{"formula": "CH2NH adsorbed on Pt(111)", "xc": "rev-vdW-DF2", "d(C_ads–Pt_surf), shortest [angstrom]": 2.06, "d(N_ads–Pt_surf), shortest [angstrom]": 2.08, "C–H bond length in the adsorbate [angstrom]": 1.10, "C–N bond length in the adsorbate [angstrom]": 1.45, "N–H bond length in the adsorbate [angstrom]": 1.03}